{"formula": "TiSnO4 (titanium tin oxide)", "sg": "P2/c", "xc": "r2SCAN", "bulk modulus [GPa]": 216}
{"formula": "L12 Au3Li", "xc": "r2SCAN", "bulk modulus [GPa]": 114}
{"formula": "LiBeF3 (lithium beryllium fluoride)", "sg": "Pnma", "xc": "r2SCAN", "bulk modulus [GPa]": 117}
{"formula": "In2Te3 (indium telluride)", "sg": "Imm2", "xc": "r2SCAN", "bulk modulus [GPa]": 20}
{"formula": "ErNi4P2 (erbium nickel phosphide)", "sg": "P42/mnm", "xc": "r2SCAN", "bulk modulus [GPa]": 187}
{"formula": "CsAuS3", "sg": "P21/m", "xc": "r2SCAN+rVV10", "bulk modulus [GPa]": 17}
{"formula": "LuMgBC2", "sg": "R3m", "xc": "r2SCAN", "bulk modulus [GPa]": 98}
{"formula": "Li7Pb2", "sg": "P-3m1", "xc": "r2SCAN", "bulk modulus [GPa]": 26}
{"formula": "MgVO3 (magnesium vanadium oxide)", "sg": "Pnma", "xc": "r2SCAN", "bulk modulus [GPa]": 117}
{"formula": "Ni5Al3Si2", "sg": "R-3m", "xc": "PBE", "bulk modulus [GPa]": 175}
{"formula": "CeLuPaO6", "sg": "Cmcm", "xc": "r2SCAN+U", "bulk modulus [GPa]": 208}
{"formula": "IOY", "sg": "P4/nmm", "xc": "r2SCAN", "bulk modulus [GPa]": 27}
{"formula": "InLaSe5SrZn", "sg": "Cmc21", "xc": "r2SCAN+rVV10", "bulk modulus [GPa]": 60}
{"formula": "LuRuGe (lutetium ruthenium germanide)", "sg": "P-62m", "xc": "r2SCAN", "bulk modulus [GPa]": 149}
{"formula": "double perovskite AgCl6Cs2Tl", "xc": "r2SCAN+rVV10", "bulk modulus [GPa]": 34}
{"formula": "Rb3As (rubidium arsenide)", "sg": "P63/mmc", "xc": "r2SCAN+rVV10", "bulk modulus [GPa]": 13}